1. AlTi3N4 [Pm-3m], (210) surface, ending in AlTiN2 over Ti2N2: r2SCAN meta-GGA WF 3.37 eV